Computed values

[r2SCAN+rVV10] amorphous SiO2 with 4.1 OH/nm², reaction O-H* + AlMe3 → O-AlMe2* + CH4 (AlMe3 = trimethylaluminium) at a full inhibitor layer of bis(dimethylamino)dimethylsilane (bound by SiMe2(NMe2)2 + H* → SiC4H12N* + C2H7N; 2.1 per nm²), less one molecule per cell,, 1.45 nm² cell (remark: one patch of a glass that a learned potential made; the reference layer relaxed to a lower form; the slab has a lower form): partial charge of the reacting O atom at the transition state from Bader analysis = -1.57 e, partial charge of the reacting H atom at the transition state from Bader analysis = 0.54 e, partial charge of the reacting Al atom at the transition state from Bader analysis = 2.42 e, partial charge of the reacting C atom at the transition state from Bader analysis = -0.69 e